First-principles data

monolayer hafnium diselenide stacked on monolayer gallium selenide by r2SCAN+rVV10 with HSE06 band edges => conduction band discontinuity ΔEc (positive if higher in HfSe2) -1.37 eV
AlB2-type yttrium disilicide (11-20)/orthorhombic Cs2P3(111) junction by r2SCAN+rVV10 => minimum atom–atom distance between film and substrate 3.02 Å, dipole-induced potential shift at the interface 1.56 eV
tetragonal VNi3(112)/trigonal hafnium disulfide (0001) junction by r2SCAN+rVV10 (remark: this method failed a lab check: work of separation) => interface separation energy 1.31 J m⁻²
tetragonal Cu2ZnSiTe4(110)/tetragonal neodymium oxybromide (001) junction, fit 2 by r2SCAN+rVV10 => interface separation energy 0.192 J m⁻², minimum atom–atom distance between film and substrate 2.50 Å, dipole-induced potential shift at the interface 0.591 eV
cubic boron phosphide (100)/orthorhombic ScAlN2(010) [wurtzite (10-10)] junction by r2SCAN+rVV10 => interface separation energy 2.85 J m⁻², minimum atom–atom distance between film and substrate 1.37 Å, dipole-induced potential shift at the interface 3.53 eV
Cmcm ZrSi2(001) on P-62m CaP(10-10) by r2SCAN+rVV10 => minimum atom–atom distance between film and substrate 2.40 Å, dipole-induced potential shift at the interface 1.93 eV
monolayer indium monoselenide stacked on monolayer PtSeS by HSE06 with r2SCAN's spin-orbit shift => calculated bandgap of PtSeS 2.11 eV, calculated bandgap of InSe 2.39 eV
F-43m CdS(110) on P63/mmc AgAlO2(10-10) by r2SCAN+rVV10 with HSE06 band edges => valence band discontinuity ΔEv (positive if higher in CdS) 0.172 eV, conduction band discontinuity ΔEc (positive if higher in CdS) -0.594 eV
C49 zirconium disilicide (010)/cubic zinc selenide (100) junction, fit 2 by r2SCAN+rVV10 => minimum atom–atom distance between film and substrate 2.57 Å, dipole-induced potential shift at the interface -0.865 eV
tetragonal Ba2HfS4(110)/tetragonal copper indium diselenide (101) junction by r2SCAN+rVV10 => interface separation energy 0.655 J m⁻², minimum atom–atom distance between film and substrate 2.48 Å, dipole-induced potential shift at the interface -0.639 eV
rhombohedral aluminum fluoride (01-12)/ferroelectric orthorhombic zirconia(110) heterojunction by r2SCAN+rVV10 with HSE06 band edges => valence band discontinuity ΔEv (positive if higher in AlF3) -4.58 eV, conduction band discontinuity ΔEc (positive if higher in AlF3) 0.663 eV
cubic barium magnesium tungstate (100)/tetragonal AlGaAs2(001) [zincblende (100)] junction, fit 3 by r2SCAN+rVV10 => interface separation energy 1.42 J m⁻², minimum atom–atom distance between film and substrate 1.88 Å, dipole-induced potential shift at the interface -3.10 eV
P4/nmm LaOCl(001) on F-43m InP(100) by r2SCAN+rVV10 with HSE06 band edges => valence band discontinuity ΔEv (positive if higher in LaOCl) -2.76 eV, conduction band discontinuity ΔEc (positive if higher in LaOCl) 1.46 eV
titanium aluminide/InGaP2(110) metal-semiconductor junction by r2SCAN with HSE06 band edges (remark: this method failed a lab check: a barrier's change between two contacts on one III–V crystal; this method failed a lab check: a barrier's change between two nitrides or other such compounds on Si or Ge) => barrier height ΦBn 0.497 eV, barrier height ΦBp 1.24 eV
tetragonal BST50(100) [perovskite (110)]/cubic germanium(110) junction, fit 2 by r2SCAN+rVV10 => interface separation energy 1.13 J m⁻², minimum atom–atom distance between film and substrate 1.90 Å, dipole-induced potential shift at the interface -1.39 eV
WC-type molybdenum phosphide (10-10)/α-W(110) junction, fit 2 by r2SCAN+rVV10 => interface separation energy 4.82 J m⁻², minimum atom–atom distance between film and substrate 2.40 Å, contact potential difference 0.423 eV
hexagonal tantalum diboride (10-11)/rock-salt terbium arsenide (100) junction by r2SCAN+rVV10 => interface separation energy 1.43 J m⁻², minimum atom–atom distance between film and substrate 2.20 Å, contact potential difference 0.524 eV
P3121 GeO2(01-11) on P3121 AlAsO4(10-12), fit 4 by r2SCAN+rVV10 => minimum atom–atom distance between film and substrate 1.71 Å
Pna21 ZnCl2(100) on Pnma GeSe(100) by r2SCAN+rVV10 => interface separation energy 0.393 J m⁻², minimum atom–atom distance between film and substrate 2.55 Å, dipole-induced potential shift at the interface 1.68 eV
tetragonal tantalum dioxide (100)/rhombohedral alumina(01-12) junction, fit 2 by r2SCAN+rVV10 (remark: this method failed a lab check: work of separation) => interface separation energy 1.69 J m⁻²
Y4Ga2O (space group #139) by DFT (r2SCAN) => net magnetization 0.0 Bohr magnetons per atom
P63/mmc LaSeF(10-10) on Fm-3m PbS(100) by r2SCAN+rVV10 => interface separation energy 0.443 J m⁻², minimum atom–atom distance between film and substrate 2.79 Å, dipole-induced potential shift at the interface 0.0850 eV
P21/c NdPO4(001) on F-43m YNiBi(110) by r2SCAN+rVV10 => interface separation energy 1.31 J m⁻², minimum atom–atom distance between film and substrate 2.21 Å, dipole-induced potential shift at the interface -0.201 eV
α-Al(100)/cubic silver phosphate (100) junction by r2SCAN+rVV10 => minimum atom–atom distance between film and substrate 1.83 Å, dipole-induced potential shift at the interface -0.677 eV
Au(111) on ZnTiO3(10−14) (ilmenite structure) by r2SCAN+rVV10 (remark: this method failed a lab check: a work of adhesion's change between two substrates) => work of interfacial separation per unit area 0.720 J m⁻², work of adhesion (capped at twice the metal surface energy) 0.715 J m⁻², contact angle 115 °
I4/mmm Bi2O2Se(103) on I-42d AgAlS2(101) by r2SCAN+rVV10 => interface separation energy 0.930 J m⁻², minimum atom–atom distance between film and substrate 1.75 Å, dipole-induced potential shift at the interface -1.81 eV
C2/m AlWO4(20-1) on I-42d CuInS2(101) by r2SCAN+rVV10 => interface separation energy 0.934 J m⁻², minimum atom–atom distance between film and substrate 2.23 Å, dipole-induced potential shift at the interface 0.704 eV
cubic nickel monoaluminide (111)/rhombohedral chromium germanium telluride (0001) junction by r2SCAN+rVV10 => minimum atom–atom distance between film and substrate 2.45 Å, dipole-induced potential shift at the interface -0.271 eV
Li2AlF5 (space group #63) by DFT (r2SCAN) => crystal density 2.63 g/cm³, energy relative to the most stable decomposition products 19 meV atom⁻¹, cohesive energy Ec 4.92 eV/atom
ZrNCl on MoTe2 by HSE06 with r2SCAN's spin-orbit shift => calculated bandgap of MoTe2 1.37 eV, calculated bandgap of ZrNCl 2.88 eV
AuZnAl (space group #216) by DFT (r2SCAN) => crystal density 8.85 g/cm³, energy relative to the most stable decomposition products 36 meV atom⁻¹, cohesive energy Ec 3.14 eV/atom, Fermi-level density of states 0.33 per eV per atom
trigonal Cs2PtC2(11-20)/monoclinic bismuth vanadate (010) heterojunction by r2SCAN+rVV10 with HSE06 band edges => valence band discontinuity ΔEv (positive if higher in Cs2PtC2) 2.42 eV, conduction band discontinuity ΔEc (positive if higher in Cs2PtC2) 0.799 eV